First-principles data

At the PBEsol ΔSCF on r²SCAN+rVV10 geometries level, a C atom (in C2H5N; bonded to 2 H and N, and to 3 Mo of the surface) of the adsorbed product of the step NMe2* → MeN=CH2* + H* (earlier: NMe2 is adsorbed alone) on bare Mo(110) (coverage 0.89 per nm²) (remark: not checked against measurements; the product may have lower forms) shows a core-level C 1s binding-energy shift (relative to C bonded to 3 H and N in gaseous HNMe2, after adding the adsorbate-free surface's work function) of -1.62 eV.
According to r²SCAN ΔSCF on r²SCAN+rVV10 geometries, a C atom (in C2H5; bonded to 3 H and C) of reacted GaEt3 (split into C4H10Ga (on Al and Ni) and C2H5 (on Al and Ni)) on clean (110) surface of NiAl (at a coverage of 1.08/nm²) (remark: not checked against measurements; other products may be lower) has a C 1s core-level shift vs. C bonded to 3 H and C in gaseous TEGa (adsorbate-free surface work function added) of -0.88 eV, an initial-state part of the C 1s shift (relative to C bonded to 3 H and C in gaseous GaEt3, after adding the adsorbate-free surface's work function) of 1.37 eV and a final-state (screening) part of the C 1s shift (relative to C bonded to 3 H and C in gaseous GaEt3, after adding the adsorbate-free surface's work function) of -2.25 eV.
According to PBEsol ΔSCF on r²SCAN+rVV10 geometries, a C atom (bonded to 2 H, C and Ga; one of 3 alike) of intact adsorbed GaEt3 on hydroxylated α-Al2O3(0001), with 15.3 bridging OH per nm² (coverage 0.73 per nm²) (remark: not checked against measurements) has a core-level C 1s binding-energy shift (relative to C bonded to 2 H, C and Ga in gaseous GaEt3) of -1.57 eV.
According to r²SCAN ΔSCF on r²SCAN+rVV10 geometries, a C atom (in C6H5S; bonded to 2 C and S, and to W of the surface) of reacted PhSH (split into C6H5S (on W) and H (on W)) on adsorbate-free W(110) (at a coverage of 0.88/nm²) (remark: not checked against measurements; other products may be lower) has a core-level C 1s binding-energy shift (relative to C bonded to 2 C and S in gaseous PhSH, after adding the adsorbate-free surface's work function) of -1.86 eV, an initial-state part of the C 1s shift (relative to C bonded to 2 C and S in gaseous PhSH, after adding the adsorbate-free surface's work function) of 1.27 eV and a final-state (screening) part of the C 1s shift (relative to C bonded to 2 C and S in gaseous PhSH, after adding the adsorbate-free surface's work function) of -3.13 eV.
At the PBEsol ΔSCF on r²SCAN+rVV10 geometries level, a C atom (in C4F6; bonded to 2 F and C, and to O of the surface) of reacted hexafluorobutadiene (inserted into a surface Si-O bond) on dried amorphous SiO2, with strained, exposed Si and 1.4 free OH per nm² (coverage 0.69 per nm²) (remark: not checked against measurements; one small patch, and a learned potential made the glass; the surface is metastable, as it has a lower form; other products may be lower) shows a C 1s BE shift (reference: C attached to C and 2 F in C4F6 vapor) of 1.12 eV.
At the HSE06 ΔSCF on r²SCAN+rVV10 geometries level, a C atom (in C9H24HfN3; bonded to 3 H and C; one of 3 alike) of the adsorbed product of the step O-H* + Hf(NEtMe)4 → O-Hf(NEtMe)3* + HNEtMe on Ge(100)-(2×1), with one OH and one H on each dimer, and every OH on the same side of the row (coverage 0.78 per nm²) (remark: not checked against measurements; the product may have lower forms) shows a ΔBE(C 1s) vs. C bonded to 3 H and 1 C in Hf(NEtMe)4(g) of -0.46 eV.
According to HSE06 ΔSCF on r²SCAN+rVV10 geometries, a C atom (in C3H9Si; bonded to 3 H and Si; C-Si 1.88 Å) of the adsorbed product of the step SiMe3(NMe2) → SiMe3* + NMe2* on bare (111) surface of cubic bixbyite In2O3 (at a coverage of 0.56/nm²) (remark: not checked against measurements; the product may have lower forms) has a C 1s core-level shift relative to C bonded to 3 H and one Si in gas-phase SiMe3(NMe2) of -0.13 eV.
At the r²SCAN ΔSCF on r²SCAN+rVV10 geometries level, a C atom (bonded to H and 2 N) of intact adsorbed imidazole on Ru(0001) slab with an ordered (2×2) overlayer of O adatoms in threefold hcp positions (¼ monolayer) (at a coverage of 0.99/nm²) (remark: not checked against measurements) shows a core-level C 1s binding-energy shift (relative to C bonded to H and 2 N in gaseous imidazole, after adding the adsorbate-free surface's work function) of -0.71 eV, an initial-state part of the C 1s shift (relative to C bonded to H and 2 N in gaseous imidazole, after adding the adsorbate-free surface's work function) of 2.04 eV and a final-state (screening) part of the C 1s shift (relative to C bonded to H and 2 N in gaseous imidazole, after adding the adsorbate-free surface's work function) of -2.75 eV.